1. gaseous RhCl(PF3)2, name: chlorobis(trifluorophosphine)rhodium: ωB97M-V//ωB97X-D3(BJ) weight of Rh-centered 4d orbitals in the relaxed anion's excess-electron orbital 46 %, weight of P-centered 3s orbitals in the relaxed anion's excess-electron orbital 19 %, weight of P-centered 3p orbitals in the relaxed anion's excess-electron orbital 12 %, weight of Cl-centered 3p orbitals in the relaxed anion's excess-electron orbital 10 %, weight of F-centered 2p orbitals in the relaxed anion's excess-electron orbital 7 %, added-electron orbital character not attributable to occupied free-atom shells (geometry-optimized anion) 5 %
2. aluminum antimonide (AlSb) (space group F4̄3m, No. 216), Cu-for-Al substitution (Cu_Al), q = -2: DFT-PBEsol (remark: its small supercell probably lowers the symmetry) Cu–Sb distance to the 4 nearest Sb neighbors 2.52 Å, k_stretch(Cu–Sb) for the 4 nearest Sb atoms 4.2 eV/Å²
3. solid Ti(C7H9N)Br4 (C7H9N has SMILES Cc1cccc(C)n1), molecular crystal structure, sp. gr. C2, primitive cell containing 2 f.u.: rev-vdW-DF2 (remark: this method missed its lab check on differences between like compounds) zero-point contribution to ΔH_sub -2.2 kJ mol⁻¹
4. polar Pca2₁ HfO₂ containing Mg on 3.12% of cation sites together with compensating O-site vacancies on 1.56% of O sites, ε = +1% (biaxial), (001) film, Hf₃₁MgO₆₃ SQS supercell, uniform P reversal, oxygen moving across the cation planes via a Pbcm structure: r2SCAN+rVV10 average anion displacement during polarization switching, measured against the cations 0.708 Å, path-averaged Z* per anion -2.04 e
5. the aqueous cleavage of the Si-O bond of Si(OH)F2-OSiH3 (a cluster model of SiO2) by H2F3⁻, 3 further explicit waters, etchant at 1 mol/L, associative path: r2SCAN-D4/SMD//B3LYP-D4 (remark: this method missed its lab check; in ωB97M-V/SMD it lies below a neighboring minimum, so is no barrier from that side) ΔG(isolated reactants → H-transfer TS4) at 25 °C -32.0 kJ mol⁻¹
6. bare Ru(0001) versus methylated amorphous SiO₂ (SiOCH model) with 2.8 Si-CH₃ per nm² and 1.4 OH per nm², initial uptake of (1,3-cyclohexadiene)(p-cymene)ruthenium after the inhibitor bis(dimethylamino)dimethylsilane (100 Pa; a full layer wherever it stays), precursor pressure of 10 Pa: transition-state theory on r2SCAN+rVV10 (no better than guessing on published processes) (remark: this method missed its lab check on sticking probabilities; first steps on ideal surfaces, not a film's selectivity; one patch of a glass that a learned potential made; the limits are for a further step that takes 1 s or no time; the slab may have a lower form; this approach missed its lab check on selectivity; uptake on Ru(0001) may be too high; uptake on SiOCH is rough) lower limit of log10 of the uptake-rate ratio Ru(0001)/SiOCH at 150 °C -0.3, lower limit of log10 of the uptake-rate ratio Ru(0001)/SiOCH at 250 °C -0.2, lower limit of log10 of the uptake-rate ratio Ru(0001)/SiOCH at 350 °C -0.1, upper limit of the log10 uptake-rate ratio Ru(0001)/SiOCH at 150 °C 1.2, upper limit of the log10 uptake-rate ratio Ru(0001)/SiOCH at 250 °C 1.1, upper limit of the log10 uptake-rate ratio Ru(0001)/SiOCH at 350 °C 2.5
7. amorphous phase of Rh₈₀B₂₀, melt-quench model: DFT-PBEsol (remark: a learned potential made the glass) N(E_F) 1.2 states/(eV atom)
8. the aqueous oxidation of the Si-Si bond of Si(SiH3)(OH)2-SiH3 (a cluster model of silicon) by H2O2 with HCl, 3 further explicit waters, etchant at 1 mol/L, its parts already together, multistep oxidation: PBE0-D3(BJ)/SMD//B3LYP-D4 (remark: this method missed its lab check) activation free energy at 25 °C (largest rise from the reactants or any earlier minimum) 72.9 kJ mol⁻¹, log₁₀(k_TST/s⁻¹) per bond (25 °C, [preassociated etchant] = 1 M) 0.0
9. Ni₃Mg₂Si Laves phase, (0001) single crystal, transport along [112̄0], fully diffuse surface scattering (p = 0): r2SCAN + a Boltzmann size-effect model (remark: not checked against measurements; its bulk resistivity comes from a calculation that missed its lab check) thin-film resistivity at 295 K and 5 nm thickness 68.3 μΩ-cm, thin-film resistivity at 295 K and 10 nm thickness 47.9 μΩ-cm, thin-film resistivity at 295 K and 20 nm thickness 35.8 μΩ-cm
10. beta-Si₃N₄, Mg-for-Si substitution (Mg_Si), charge -2, defect conc. 1E20 cm-3, w/o free-carrier scattering: HSE06 (partly with r2SCAN force constants) + T-matrix and Boltzmann transport (remark: the same calculation in r2SCAN missed its lab check on dopants that give free carriers; the defect's scattering is probably a little low; this method makes the pure crystal's conductivity far too high) mean defect-induced phonon scattering rate at 2 THz 0.66 ns⁻¹, mean defect-induced phonon scattering rate at 3 THz 8.9 ns⁻¹, mean defect-induced phonon scattering rate at 4 THz 14 ns⁻¹, mean defect-induced phonon scattering rate at 6 THz 140 ns⁻¹, mean defect-induced phonon scattering rate at 8 THz 170 ns⁻¹, mean defect-induced phonon scattering rate at 12 THz 120 ns⁻¹
11. CH₃N(CH₃)CHCN(CH₃)CH₃/Co(0001): rev-vdW-DF2 net Bader charge of the adsorbate -0.50 e, change in work function due to adsorption of one adsorbate per 0.85 nm² -1.75 eV, maximum harmonic vibrational wavenumber of the adsorbate 3025 cm-1
12. a-InZnO (In:Zn = 1:1), O atom (bonded to 3 In and 1 Zn; 3.02 Å from the defect) at interstitial H (charge -1; as a hydroxyl; nearest metals In at 2.6 Å, In at 2.7 Å, In at 2.7 Å, Zn at 2.9 Å and Zn at 3.1 Å): HSE06 on r2SCAN geometries (remark: such values missed their lab check; a learned potential made the glass; metals trap two of the electrons, and in HSE06 such forms are almost never as stable as charge +1; includes a lasting rearrangement of the glass) electric quadrupole coupling constant C_Q of the O-17 nucleus -2.03 MHz